Q: What does harmonic transition-state theory on r2SCAN+rVV10//rev-vdW-DF2 give for the reaction Ir(EtCp)(cod)* + O* → Ir(EtCp)* + cyclo[CH(O)CH2CH2CHCHCH2CH2CH]* on Ir(100) (cod: 1,5-cyclooctadiene) (remark: the same calculation in rev-vdW-DF2 missed its lab check on barriers; the path may rise further; only an estimate, as no saddle converged)?
A: The log10 of the forward rate coefficient in s⁻¹ per surface site at 200 °C, for unit coverages of the reactants is 4.5, the log10 of the forward rate coefficient in s⁻¹ per surface site at 300 °C, for unit coverages of the reactants is 5.8, the log10 of the forward rate coefficient in s⁻¹ per surface site at 400 °C, for unit coverages of the reactants is 6.8 and the log10 of the site-normalized backward rate constant in s⁻¹ at unit coverages, 300 °C is -23.6.

Task: estimate the harmonic transition-state theory on r2SCAN+rVV10//rev-vdW-DF2 result for the reaction (CH3)2NNH2* → N(CH3)2* + NH2* on Rh(111) precovered with 1.3 hfac per nm² (1.57 nm² cell, hfac: hexafluoroacetylacetonate) (remark: the same calculation in rev-vdW-DF2 missed its lab check on clean surfaces' barriers; the slab's lower magnetic state isn't used; may be too fast, as any rise to the separated fragments isn't counted).
Answer: log10 of the forward rate constant in s⁻¹ at 200 °C 7.8, log10 of the forward rate constant in s⁻¹ at 300 °C 8.9 and log10 of the forward rate constant in s⁻¹ at 400 °C 9.8